monoclinic hafnium oxide (P21/c, monoclinic), Sr at the Hf position (Sr(Hf)), spin magnetic moments of 1 and 0 μB in charge states -1 and -2, respectively
functional: r2SCAN
remark: one charge is never the lowest (negative U); such values missed their lab check
effective mode energy in charge state -1, one-dimensional -1/-2 configuration coordinate: 24 meV
lattice relaxation energy in charge state -2, starting from the relaxed structure of charge state -1: 1.40 eV
Huang–Rhys factor in charge state -2, starting from the geometry of charge state -1: 44
effective mode energy in charge state -2, one-dimensional -1/-2 configuration coordinate: 27 meV
emission linewidth at 0 K for electron capture by the -1 charge state: 0.59 eV